First-principles data

compound	case	functional	remark	result
Cl-terminated Si(100)-(2×1) (one Cl per dimer atom)	etch step FNO(g) → F (held as an anion, near the surface but with no covalent bond to it) + NO (near the surface, with no covalent bond to it), with none of the surface's bonds parted, where the NO is held as a cation (the first reaction of FNO near the Si-Si back bond of (*Si)2(*SiCl)SiCl), 1.18 nm² surface cell	transition-state theory on rev-vdW-DF2//r2SCAN+rVV10	r2SCAN+rVV10 missed its lab check on barriers; a lower path may exist; another bond may react more easily; the saddle may be that of another motion	log₁₀ of the barrier-crossing rate (s⁻¹ per free site) from the gas phase at 25 °C and 1 Torr 2.8; log₁₀ of the barrier-crossing rate (s⁻¹ per free site) from the gas phase at 250 °C and 1 Torr 2.4; log₁₀ of the barrier-crossing rate (s⁻¹ per free site) from the gas phase at 600 °C and 1 Torr 2.3; log10 k (k in s⁻¹, reaction from the adsorbed state, 25 °C) 11.9
β-Si3N4(0001) with 6.0 NH2 and 6.0 NH per nm²	reaction N-H* + Si2H6 → N-SiH2(SiH3)* + H2 (first ligand exchange), 1.50 nm² cell	transition-state theory on HSE06-D3(BJ)//r2SCAN+rVV10	r2SCAN+rVV10 missed its lab check on barriers	log10 of the barrier-crossing rate in s⁻¹ per vacant site from the gas phase at 100 °C and 1 Torr -10.5; log10 of the barrier-crossing rate in s⁻¹ per vacant site from the gas phase at 200 °C and 1 Torr -8.0; log10 of the barrier-crossing rate in s⁻¹ per vacant site from the gas phase at 300 °C and 1 Torr -6.4; log10 of the barrier-crossing rate in s⁻¹ per vacant site from the gas phase at 400 °C and 1 Torr -5.2; base-10 logarithm of the forward reaction rate constant (s⁻¹) from the adsorbed complex at 100 °C -5.1; base-10 logarithm of the forward reaction rate constant (s⁻¹) from the adsorbed complex at 200 °C -1.5
a-SiO<sub>2</sub> with 4.1 F atoms/nm²	etch step (*O)3SiF + CHF3(g) → (*O)2SiF2 + *OCHF2 (CHF3 breaking the Si-O back bond), attack on the 1.64 Å bond of the Si with pre-reaction bonds to F (1.56 Å) and O (1.61, 1.62, 1.64 Å), in a cell of 1.45 nm²	transition-state theory on HSE06-D3(BJ)//r2SCAN+rVV10 with a CCSD(T) cluster correction	r2SCAN+rVV10 missed its lab check on barriers; a lower path may exist; one patch of a glass that a learned potential made; one site of one small amorphous model; the surface is metastable, as it has a lower form	log₁₀ of the barrier-crossing rate (s⁻¹ per free site) from the gas phase at 25 °C and 1 Torr -47.1; log₁₀ of the barrier-crossing rate (s⁻¹ per free site) from the gas phase at 250 °C and 1 Torr -26.0; log₁₀ of the barrier-crossing rate (s⁻¹ per free site) from the gas phase at 600 °C and 1 Torr -14.6; log10 k (k in s⁻¹, reaction from the adsorbed state, 25 °C) -41.3; log10 k (k in s⁻¹, reaction from the adsorbed state, 250 °C) -18.4; log10 k (k in s⁻¹, reaction from the adsorbed state, 600 °C) -6.2